At the DFT-r2SCAN level, the V_O+H complex in a-InGeO with In:Ge = 5:1 (charge +1, with H bonded to In at 1.91 Å, In at 1.96 Å, and 2.62 Å from the nearest O) (remark: a learned potential made the glass; this method's wavenumbers just missed their lab check) shows a highest harmonic wavenumber of H of 1422 cm-1 and a Bader charge of H of -0.49 e.
According to DFT-r2SCAN, the V_O+H complex in a-InTiO with In:Ti = 5:1 (charge +1, with H bonded to In at 1.76 Å, In at 2.07 Å, and 2.41 Å from the nearest O) (remark: a learned potential made the glass; this method's wavenumbers just missed their lab check) has a highest harmonic wavenumber of H of 1678 cm-1 and a Bader charge of H of -0.41 e.
According to DFT-r2SCAN, interstitial H in non-crystalline In-Ta oxide of metal ratio In:Ta = 5:1 (charge -1, with H bonded to In at 1.71 Å, and 2.25 Å from the nearest O) (remark: a learned potential made the glass; this method's wavenumbers just missed their lab check) has a highest harmonic wavenumber of H of 1830 cm-1 and a Bader charge of H of -0.34 e.
According to DFT-r2SCAN, interstitial H in amorphous In-Sc oxide (In:Sc = 5:1) (charge -1, with H bonded to In at 1.80 Å, In at 2.11 Å, and 2.45 Å from the nearest O) (remark: a learned potential made the glass; this method's wavenumbers just missed their lab check) has a highest harmonic wavenumber of H of 1494 cm-1 and a Bader charge of H of -0.40 e.